Simulation summary

NbPt (Amm2), [001] axis strained uniaxially by +1%
functional: LDA
volume: 15.9 Å³ per atom

MoTeS4 (P2/m), +2% biaxial strain in the (100) plane
functional: r2SCAN+rVV10
volume: 23.2 Å³ per atom

CsRbAl2S4 (C2)
functional: r2SCAN
mean electronic dielectric constant ε∞: 3.235
static refractive index n(0) averaged over directions: 1.799

MoPdSe4 (P21/c)
functional: AM05
remark: doubtful: it includes the strain energy of another functional's geometry
formation energy per atom: -0.30 eV/atom